## amorphous In-Zn oxide (In:Zn = 1:2), Zn atom (bonded to 4 O; 3.34 Å from the defect) at interstitial H (charge -1; as H on metal; nearest metals Zn at 1.7 Å, Zn at 2.0 Å, In at 2.0 Å, In at 2.8 Å and Zn at 3.3 Å)
LAK on r²SCAN geometries results
remark: such values missed their lab check; a learned potential made the glass; it may ionize in a larger cell; usually not the lowest form at this charge
quadrupole coupling C_Q of ⁶⁷Zn: 13.3 MHz